{"compound": "LiBa2GaS4", "space_group": "P21/m", "system": "arsenic atom occupying a sulfur lattice site (site 1 of 3), 1/16 substitution", "method": "mTASK", "M_tot per cell [Bohr magnetons]": 1, "maximum local spin moment [Bohr magnetons]": 0.403}
{"compound": "YScInN3 (100) surface", "space_group": "P4/nmm", "system": "6.6 Å thick film", "method": "DFT (r2SCAN)", "calculated energy band gap [eV]": 0.91}
{"compound": "ordered CdS0.2Se0.2Te0.6", "space_group": "Cm", "method": "DFT-PBEsol", "volume per atom [Å3/atom]": 30.8}
{"compound": "antiperovskite Ca3GeN", "method": "DFT-PBEsol", "average DOS within approximately ±0.4 eV of the Fermi level [states/eV per atom]": 0.669}
{"compound": "Mo2Re2S5TeSe2", "space_group": "Pm", "method": "rVV10", "average DOS within approximately ±0.4 eV of the Fermi level [states/eV per atom]": 0.471, "energy of mixing ΔE_mix (reference states: Mo2Re2S5Te3 and Mo2Re2S5Se3, both in space group Pm) [meV atom⁻¹]": 10.92}
{"compound": "MgHg3Te4", "space_group": "R3m", "method": "optB86b-vdW", "calculated energy of the lowest unoccupied state relative to the highest occupied state [eV]": 0.000}
{"compound": "hexagonal Li3Sb", "system": "neutral lithium monovacancy (9-fold site), +2.4% biaxial (0001) strain, 24-atom supercell, Sb-rich conditions", "method": "DFT-PBEsol", "energy of formation [eV]": 0.86}
{"compound": "β-Ge3N4", "space_group": "P63/m", "system": "Ni substituting for Ge, 1 in 18", "method": "vdW-DF-cx", "remark": "doubtful: the moment doesn't fit the electron count, so bands are partly filled on this k-mesh", "calculated largest energy gap near the Fermi level [eV]": 0.966, "calculated energy of the lowest unoccupied state relative to the highest occupied state [eV]": 0.000}
{"compound": "LaRuSn3 (100) surface", "space_group": "I4mm", "system": "7.1 Å thick film", "method": "optPBE-vdW", "average DOS within approximately ±0.2 eV of the Fermi level [states/eV per atom]": 0.776}
{"compound": "Ca4MgIn3", "space_group": "R-3m", "system": "silver atom occupying a magnesium lattice site, 1/4 substitution", "method": "hybrid DFT (HSE06)", "substitution energy [eV]": -0.18}
{"compound": "Nb3W2Mo2 (10-11) surface", "space_group": "R-3m", "system": "7.7 Å thick film", "method": "hybrid DFT (HSE06)", "work function [eV]": 4.13}
{"compound": "FrHO", "space_group": "Cmc21", "method": "HSE12s", "calculated energy band gap [eV]": 4.59}
{"compound": "AgZnPS2O2", "space_group": "C2", "method": "SevenNet-l3i5 (machine-learned potential)", "E_form [eV atom⁻¹]": -0.99}
{"compound": "Mo2RhPt", "space_group": "P4/mmm", "method": "hybrid DFT (HSE06)", "average DOS within approximately ±0.4 eV of the Fermi level [states/eV per atom]": 0.500}
{"compound": "Ca2VO3", "space_group": "Immm", "system": "neutral calcium monovacancy, 36-atom host supercell", "method": "DFT (r2SCAN)", "M_tot per cell [Bohr magnetons]": 2, "maximum local spin moment [Bohr magnetons]": 2.364}
{"compound": "CuPd5AuSn", "space_group": "Amm2", "method": "DFT (r2SCAN)", "volume per atom [Å3/atom]": 15.5}
{"compound": "Sc5Pt4Sn (110) surface", "space_group": "P4/mmm", "system": "9.2 Å thick film", "method": "DFT (r2SCAN)", "work function [eV]": 3.68}
{"compound": "half-Heusler MgCuSb", "system": "silver atom occupying a magnesium lattice site, x_Ag = 25%", "method": "DFT (r2SCAN)", "cell parameter a [Å]": 6.180, "average distance from the impurity site to the 4 nearest atoms [Å]": 2.676, "relative change in mean atomic volume [%]": -0.296}
{"compound": "Sc2Cu2Bi", "space_group": "P4/mbm", "system": "neutral bismuth monovacancy, 30-atom host supercell", "method": "DFT-PBEsol", "average DOS within approximately ±0.4 eV of the Fermi level [states/eV per atom]": 0.646}
{"compound": "GaBiO4", "space_group": "Cmmm", "system": "nitrogen atom occupying an oxygen lattice site (next to 1 Bi and 2 Ga), 1/16 substitution", "method": "DFT (r2SCAN)", "M_tot per cell [Bohr magnetons]": 1, "maximum local spin moment [Bohr magnetons]": 0.660}
{"compound": "LaNiO6At", "space_group": "P312", "system": "neutral astatine interstitial, 27-atom host supercell", "method": "DFT-PBEsol", "calculated energy of the lowest unoccupied state relative to the highest occupied state [eV]": 0.000}
{"compound": "β-Y2Si2O7", "space_group": "C2/m", "system": "Br substituting for O (site 1 of 3), 1 in 21", "method": "DFT-PBEsol", "calculated largest energy gap near the Fermi level [eV]": 3.827, "calculated energy of the lowest unoccupied state relative to the highest occupied state [eV]": 0.104}
{"compound": "HfNiAuAl", "space_group": "P-3m1", "method": "DFT-PBEsol", "average DOS within approximately ±0.2 eV of the Fermi level [states/eV per atom]": 0.471, "modulus of rigidity (Hill average) [GPa]": 73.36, "Young's modulus (Voigt–Reuss–Hill average) [GPa]": 191.3, "elastic constant C11 [GPa]": 271.1, "elastic constant C12 [GPa]": 118.9, "elastic constant C13 [GPa]": 102.7}
{"compound": "Ba2CuZn3Sn4", "space_group": "P-4m2", "system": "neutral interstitial helium, 30-atom host supercell", "method": "r2SCAN+SOC", "average DOS within approximately ±0.4 eV of the Fermi level [states/eV per atom]": 0.302}